First-principles data

bare Cu(111), reaction [C2H3O2]* + HfCp(OMe)3 → OMe* + [C2H3O2]Hf(C5H5)(OMe)2* (HfCp(OMe)3 = (cyclopentadienyl)trimethoxohafnium) at a full inhibitor layer of acetic acid (bound by AcOH → C2H3O2* + ½ H2; 6.7 per nm²), less one molecule per cell,, 1.48 nm² cell; r²SCAN+rVV10; Bader charge on the reacting Cu atom in the transition state 0.23 e; Bader charge on the reacting Hf atom in the transition state 2.59 e